Computed values

crystal	symmetry	method	formation energy [eV/atom]	expt.
tetragonal LaC<sub>2</sub>	No. 139	rVV10	-0.25	formation enthalpy -17 kcal/mol (298 K)